Calculated properties

formula	symmetry	functional	result
C12H15NO	P21	r2SCAN+rVV10	E_f -0.1 eV per atom
Ba4NTe2	I4/mmm	r2SCAN+rVV10	calculated energy band gap 0.0 eV
Ca2La3Si3O13	P63/m	r²SCAN	in-plane electron effective mass m*ab 34 m_e; electron effective mass along [001] 2.8 m_e
LiLa2FeO6	R-3	r2SCAN+U	magnitude of the La quadrupole coupling constant 21.6 MHz; highest nuclear quadrupole resonance frequency of lanthanum 4.63 MHz; electric field gradient Vzz at Fe 0.23 ×10²¹ V/m²; EFG asymmetry parameter η at the Fe site 0.21; electric field gradient Vzz at O 8.10 ×10²¹ V/m²; EFG asymmetry parameter η at the O site 0.12